Crystal  Symmetry  Functional  Result
Zr4Ir4Fe3Co  P2/m  MACE-MPA-0 (machine-learned potential)  G_VRH 75.27 GPa; Young's modulus (Voigt–Reuss–Hill average) 199.3 GPa; highest Γ-point phonon frequency of the simulation cell 303.8 cm-1; enthalpy of mixing ΔH_mix from the Imma end members ZrIrCo and ZrIrFe -1.903 meV atom⁻¹; Poisson's ratio (Voigt–Reuss–Hill average) 0.324; polycrystalline longitudinal sound velocity 4.929 km s⁻¹
Co2Pd3Pt5Cu6  P1  PET-OMat-S (machine-learned potential)  G_VRH 50.05 GPa; Young's modulus (Voigt–Reuss–Hill average) 137.2 GPa; highest Γ-point phonon frequency of the simulation cell 243.3 cm-1; Poisson's ratio (Voigt–Reuss–Hill average) 0.371; polycrystalline longitudinal sound velocity 4.217 km s⁻¹; S-wave velocity of the polycrystalline material 1.912 km s⁻¹
Zn2HgS3  Cmc2_1  Stillinger-Weber (force field)  G_VRH 19.88 GPa; Young's modulus (Voigt–Reuss–Hill average) 54.51 GPa; highest Γ-point phonon frequency of the simulation cell 457.7 cm-1; Poisson's ratio (Voigt–Reuss–Hill average) 0.371; polycrystalline longitudinal sound velocity 4.192 km s⁻¹; S-wave velocity of the polycrystalline material 1.897 km s⁻¹
RbMgRhCl6  P312  SevenNet-0 (machine-learned potential)  G_VRH 8.09 GPa; Young's modulus (Voigt–Reuss–Hill average) 21.15 GPa; C11 42.15 GPa; C12 18.56 GPa; C13 11.17 GPa; C33 17.70 GPa